Calculated properties

PBEsol, from the optical spectrum predicts that Sc2Zr3N4 (space group P-3m1, trigonal) (wavelength: 633, thickness: 10) has a plasma frequency of the conduction electrons of 2.60 eV. r²SCAN, from the optical spectrum predicts that HP-LaPdSn has a plasma frequency of the conduction electrons of 2.10 eV. r²SCAN+rVV10, from the optical spectrum gives SrNi2Sn2 (space group P4/nmm, tetragonal) a plasma frequency of the conduction electrons of 4.48 eV. r²SCAN+rVV10, from the optical spectrum predicts that TlAg4Se3 (space group P4/mmm, tetragonal) has a plasma frequency of the conduction electrons of 1.96 eV. r²SCAN, from the optical spectrum gives Rh5InAl4 (space group P4/mmm, tetragonal) a plasma frequency of the conduction electrons of 4.63 eV. PBEsol, from the optical spectrum predicts that Nb5Rh (space group Cmmm, orthorhombic) (wavelength: 633, thickness: 10) has a plasma frequency of the conduction electrons of 5.81 eV. r²SCAN+rVV10, from the optical spectrum predicts that Ni3GeS (space group Pmc21, orthorhombic) has a plasma frequency of the conduction electrons of 2.91 eV. r²SCAN+rVV10, from the optical spectrum predicts that Sc3P (space group Pnma, orthorhombic) has a plasma frequency of the conduction electrons of 1.19 eV.